DFT results

Compound & Symmetry & Functional & Remark & Result & observed \\
\hline
hexagonal perovskite Ba5Nb4O15 & - & r2SCAN & - & calculated Eg 3.21 eV & band gap = 3.85 eV (layered perovskite) \\
Sb8Te9 & R-3m, #166 & Boltzmann equation in the hybrid HSE06+D3 & relaxed again to a c axis 7% shorter than its try's & coherence (tunnelling) conductivity normalised to total κL at 300 K (HSE06 + BTE) 17.34 %; mean phonon Γ/ω (HSE06, 300 K) 2.2 % & - \\
Li2RuO3 & C2/m & r2SCAN & - & absorption length at 30.4 nm (TDDFT) 15.5 nm; absorption length at 58.4 nm (TDDFT) 5.7 nm; reflectivity at 30.4 nm (TDDFT) 1.27 %; reflectivity at 58.4 nm (TDDFT) 16.9 % & - \\
Y2Pd2Al & C2/c & r2SCAN & - & rigidity modulus 32 GPa; elastic modulus 87 GPa & - \\